Calculated properties

DFT-r2SCAN run on Y4AlBi (F-43m, cubic) finished: first-neighbor distance r(Y–Bi) = 3.09 Å, first-neighbor distance r(Y–Al) = 3.11 Å
r²SCAN+rVV10 run on SrP2S6 (C2/c, monoclinic) (remark: elastically unstable) finished: single-crystal elastic constant C44 = -3.4 GPa, single-crystal elastic constant C55 = 5.0 GPa, single-crystal elastic constant C66 = 8.4 GPa, single-crystal elastic constant C15 = -0.5 GPa, single-crystal elastic constant C25 = -0.9 GPa, single-crystal elastic constant C35 = -2.2 GPa